At the r2SCAN+SOC level, V2IrRh [Cmmm] (1 + 1 superlattice) shows a mean atomic volume of 13.5 A^3/atom.
According to r2SCAN+D3(BJ), Ga4TeSeS2 [P3m1] (2 + 2 superlattice) has a mean atomic volume of 24.4 A^3/atom.
At the PBEsol level, MnRuAs2P2 [P2/m] (1 + 1 superlattice) shows a mean atomic volume of 14.8 A^3/atom.
According to PBEsol, CaCdO2 [P4/mmm] (3 + 3 superlattice) has a mean atomic volume of 13.2 A^3/atom.